DFT results

optB88-vdW run on monoclinic ReTa₂S₅Se (Cm), neutral S on the Se site, 36-atom cell finished: density of states N(E) averaged over approximately EF ± 0.4 eV = 0.407 states/eV per atom
r2SCAN run on orthorhombic AuRh₂Y₅ (Fmmm), substitutional Cd impurity at the Au site, 1 in 4 finished: energy of substitution = 1.18 eV